Calculated properties

C4I4S3 in P-1 / HSE06+D3(BJ) / calculated E_gap: 1.6 eV